PW91 run on PbSn₂Si₂ in No. 160 finished: ΔE_f = 0.24 eV/atom
revPBE run on NiCoSi₂ in No. 4 finished: DOS within ~0.2 eV of E_F = 0.402 states/eV per atom